Calculated properties

Within revPBE, K5TeCl3 (space group P-62m) (remark: doubtful) is found to have a hole mass (harmonic mean over directions) of 0.972 m_e.

protactinium mononitride (space group P6₃/mmc, no. 194) was studied in revTPSS (remark: doubtful), where its mean Fermi velocity equals 3.109 10⁵ m/s.

Within optB88-vdW, the tantalum molybdenum selenide TaMoSe₄ (space group Cm, no. 8) (under biaxial strain of -1% in the (100) plane) is found to have a density of states within about 0.2 eV of the Fermi level of 0.549 states/eV per atom.

Within PET-OMAD-S (machine-learned potential), CaGaSiH (space group P3m1, no. 156) (keeping the CaGaGeH lattice) is found to have a lowest optical phonon at the zone centre (negative if imaginary) of 149.5 cm⁻¹.

gallium(III) nitride (+3.6% shear, axes [0001] and [112̄0]) was studied in PBE, where its static permittivity equals 10.9. Measurements on unstrained GaN (hexagonal, P63mc) find a static permittivity of 9 (298 K).

Within LDA, Ag₆TeSe₅ (space group P3m1, no. 156) (+1.5% uniaxial strain parallel to [0001]) is found to have a density of states within about 0.4 eV of the Fermi level of 0.338 states/eV per atom.

Within PET-OMAD-S (machine-learned potential), TlLi2CuS2 (space group P-6m2) is found to have a lowest optical phonon at the zone centre (negative if imaginary) of -147.9 cm⁻¹.

Within PBEsol, the platinum nickel germanide PtNiGe₂ (space group Pmn2₁, no. 31) is found to have a density of states within about 0.2 eV of the Fermi level of 0.303 states/eV per atom.

Within GFN1-xTB (tight binding), alpha-titanium (space group P6₃/mmc, no. 194) (+1% biaxial strain in (0001), no Poisson relaxation) (remark: without LO-TO splitting) is found to have a top optical phonon of 297 cm⁻¹.

the potassium manganese iron oxide K₅Mn₂FeO₆ (space group I4̄2d, no. 122) was studied in PBE+U, where its net moment equals 0.36 μB per atom.

ScNbSi (space group Fmmm) was studied in r2SCAN, where its longest distance from Nb to its first shell of neighbours equals 3.521 Å.

Within PBE, the hafnium tin nitride HfSn₂N₄ (space group Pm, no. 6) is found to have a mean electron mass of 0.23 electron masses.

the Cu-Ga-Bi compound Cu₆GaBi (space group P6̄m2, no. 187) was studied in RPBE, where its calculated band gap equals 0.00 eV.

Tl3AsO3 (space group R3m) was studied in TPSS (remark: doubtful), where its hole mass (harmonic mean over directions) equals 1.117 m_e.

Within PBEsol, In2GaPAs2 (space group P-4m2) (+2% biaxial strain in the (001) plane) is found to have a lattice constant a of 4.228 Å, a lattice constant c of 17.33 Å, a density of 5.148 g/cm³, a mean distance to the nearest neighbour of 2.533 Å, a shortest distance from Ga to its first shell of neighbours of 2.446 Å and a longest distance from Ga to its first shell of neighbours of 2.496 Å.

Within PET-MAD-S 1.6 (machine-learned potential), Sc2In2AlGaN6 (space group Pm) (+0.5% biaxial strain in the (010) plane) is found to have a volume of 11.0 Å³ per atom.